Calculated properties

According to r2SCAN, the tetragonal TiNb (100) surface (P4/nmm) (thickness t = 13.0 Å) has an average nearest-neighbor distance of 2.757 angstrom, a film thickness t from the outermost nuclear positions of 11.23 angstrom and a shortest interatomic contact of 2.688 angstrom. According to r2SCAN, the orthorhombic IrPdGe<sub>2</sub> (100) surface (Pmn2<sub>1</sub>) (thickness t = 10.9 Å) has an average nearest-neighbor distance of 2.436 angstrom, a film thickness t from the outermost nuclear positions of 9.103 angstrom and a shortest interatomic contact of 2.392 angstrom. At the r2SCAN level, the trigonal PdAgSn<sub>2</sub> (10-10) surface (P-3m1) (thickness t = 10.8 Å) shows an average nearest-neighbor distance of 2.713 angstrom, a film thickness t from the outermost nuclear positions of 9.383 angstrom and a shortest interatomic contact of 2.657 angstrom. At the r2SCAN level, the hexagonal ScCr<sub>6</sub>Ge<sub>6</sub> (10-11) surface (P6/mmm) (thickness t = 7.6 Å) (remark: doubtful: the cells may be in different spin or electronic states, so their differences needn't come from the stated change) shows an average nearest-neighbor distance of 2.504 angstrom, a film thickness t from the outermost nuclear positions of 6.773 angstrom and a shortest interatomic contact of 2.448 angstrom.